Calculated properties

Compound; Case; Theory; Remark; Result
the sublimation 1/2 Al2(mmp)2Cl4(s) → AlC5Cl2H11O2(g); molecular crystal, space group P21/c, 2 formula units per primitive cell, hypothetical packing copied from the Ga analogue; r²SCAN-D4//rev-vdW-DF2; the same calculation in rev-vdW-DF2 missed its lab check on differences between like compounds; "static sublimation energy (no vibrations) 174.2 kJ/mol; sublimation enthalpy at 298 K (estimated as the static energy minus 2RT) 169.3 kJ/mol"
solid In(C5H10NOS)(Et)2 (C5H10NOS has SMILES CCN(CC)C(=O)[S-]); molecules joined by long bonds, space group P21/c, 4 formula units per primitive cell; rev-vdW-DF2; "this method missed its lab check on differences between like compounds; this functional's sublimation energies depend on the pseudopotentials"; "static sublimation energy (no vibrations) 128.0 kJ/mol; sublimation enthalpy at 298 K 123.6 kJ/mol; energy to separate the crystal into unrelaxed molecules 159.4 kJ/mol; energy change of a free molecule on relaxing from its shape in the crystal -31.4 kJ/mol"